[DFT-r2SCAN] NiSbO4 (Cmmm): incompressibility = 200 GPa